First-principles data

r²SCAN+rVV10 gives a C atom (bonded to 3 H and C; one of 3 alike) of intact adsorbed Y(MeCp)3 on α-cristobalite SiO₂(101) with 4.9 Q³ silanols/nm² (surface concentration Γ = 0.61 nm⁻²) a carbon–hydrogen bond length of 1.09 Å, a d_C-C of 1.50 Å and a height z (z = 0 at the top heavy atom of the adsorbate-free surface) of 5.8 Å.